Computed values

## CuRb4Si2O7 (P-1, No. 2), (1-21)-oriented surface, terminated by O (out of SiO) over Si (out of SiO) and RbO
r2SCAN results
surface energy: 0.5 J/m2

## Na2KP3O9 (P-1, No. 2), (010)-oriented surface, terminated by half a plane of O over K, half a plane of O and P
r2SCAN results
surface energy: 0.3 J/m2